{"compound": "K₂CaP₂O₇", "space_group": "P2₁/c, #14", "method": "hybrid DFT (HSE06)", "calculated electronic band gap [eV]": 6.79}
{"compound": "Hf₄CoCuP₂", "space_group": "Pm, #6", "method": "DFT (r2SCAN)", "mean Bader effective charge Q_B of Hf [e]": 1.51, "mean Bader effective charge Q_B of Co [e]": -1.43, "mean Bader effective charge Q_B of Cu [e]": -1.22, "mean Bader effective charge Q_B of P [e]": -1.70}
{"compound": "Ba₂HfS₄", "space_group": "I4/mmm, #139", "method": "r²SCAN+rVV10", "rate of change of the band gap with pressure [meV/GPa]": -25.0, "calculated band gap volume deformation potential [eV]": 1.60, "calculated direct-gap volume deformation potential a_V [eV]": 2.81, "bulk modulus [GPa]": 64.0}
{"compound": "TaNb5Ru2", "space_group": "I4/mmm", "method": "DFT (r2SCAN)", "C_abs/V of a small sphere in water (400–700 nm) [μm²/μm³]": 10, "C_abs/V of a small sphere in water (700–1350 nm) [μm²/μm³]": 2.9}
{"compound": "Ag₃FeF₈", "space_group": "P1, #1", "method": "r²SCAN+U", "Ag 4d orbital occupancy per atom": 9.5, "occupied Ag 4d band center relative to the valence band maximum [eV]": -2.21, "Fe 3d orbital occupancy per atom": 5.5, "occupied Fe 3d band center relative to the valence band maximum [eV]": -6.40, "F 2p orbital occupancy per atom": 5.7, "occupied F 2p band center relative to the valence band maximum [eV]": -3.82}
{"compound": "La2NiRh3Ga4", "space_group": "P-4m2", "method": "DFT (r2SCAN)", "bulk modulus [GPa]": 116}
{"compound": "LaYMg₂Ni₈", "space_group": "R3m, #160", "method": "DFT (r2SCAN)", "nearest-neighbour spacing d(Ni–Ni) [Å]": 2.43, "minimum Mg–Ni interatomic distance [Å]": 2.83, "minimum Y–Ni interatomic distance [Å]": 2.87, "minimum La–Ni interatomic distance [Å]": 2.91}
{"compound": "Nb₂PtZn", "space_group": "Pmmm, #47", "method": "DFT (r2SCAN)", "ε″ (interband, 3 eV)": 19, "ε″ (interband, 5 eV)": 9.3}
{"compound": "MgNi₂In", "space_group": "P6₃/mmc, #194", "method": "DFT (r2SCAN)", "C_abs/V of a small sphere in water (400–700 nm) [μm²/μm³]": 22, "C_abs/V of a small sphere in water (700–1350 nm) [μm²/μm³]": 6.4}
{"compound": "LiBaYO₃", "space_group": "Cmcm, #63", "method": "DFT (r2SCAN)", "m_e*[100] [m₀]": 0.34, "electron mass parallel to the b-axis [m₀]": 0.79, "c-axis electron effective mass [m₀]": 1.1}
{"compound": "KCeMo₂O₈", "space_group": "P3̄m1, #164", "method": "r²SCAN+U", "net spin moment [μ_B/atom]": 0.08}
{"compound": "Sr₂EuTaO₆", "space_group": "R3̄, #148", "method": "hybrid DFT (HSE06)", "calculated electronic band gap [eV]": 3.85}